{"formula": "alpha-elemental iron", "case": "substitutional Mn (Mn_Fe), 1 in 32", "xc": "PBE", "DOS within ~0.4 eV of E_F [states/eV per atom]": 0.940, "spin polarization near the Fermi level [%]": 32.48, "M_tot per cell [μ_B]": 68.33, "maximum site-projected spin moment [μ_B]": 2.360}